Calculated properties

A (100)-oriented slab of MnAu₃ intermetallic (~8 Å thick, outermost Au replaced by Cu) was studied in r2SCAN, where its work function equals 3.96 eV.

The (100) surface plane of strontium cadmium germanide SrCd₂Ge₂ (I4/mmm) (d_slab = 6.7 Å) was studied in PBEsol, where its work function equals 3.95 eV.